Simulation summary

SiHCl₃/monolayer WS₂, freestanding, undissociated, 0.72 molecules/nm² by r2SCAN+rVV10 => minimum nonbonded Cl(ads)···S(surf) distance 3.72 Å, largest Δr(Si–Cl) upon adsorption 0.001 Å, largest Δr(Si–H) upon adsorption 0.000 Å